crystal, symmetry, case, method, remark, Np↑ − Np↓ in the atom's PAW sphere [electrons]
alpha-aluminum(III) oxide, -, "C incorporated on the Al sublattice neighboring Ge incorporated on the Al sublattice, charge -1, spin 1/2, about C3 symmetry, nucleus: O with 3 Al at 1.84 to 1.93 Å and 1 Ge at 1.89 Å, 1.89 Å from the atom with the most spin, mean of 3 alike", HSE06, this charge is never the stable one, 0.079
beta-gallium sesquioxide, C2/m, "In incorporated on the Ga sublattice neighboring a Ga monovacancy, charge -1, spin 1, on the Ga site with 4 O at a mean 1.84 Å and the Ga site with 6 O at a mean 2.00 Å, about Cs symmetry, nucleus: O with 2 Ga at 1.98 Å, with the most spin", HSE06, -, 0.734
monoclinic hafnium(IV) oxide, -, "Al incorporated on the Hf sublattice neighboring Ta incorporated on the Hf sublattice, charge +1, spin 1/2, about C1 symmetry, nucleus: O with 1 Al at 1.84 Å and 2 Hf at 2.04 to 2.14 Å, 2.64 Å from the atom with the most spin", HSE06, "a lower, rearranged state exists", 0.037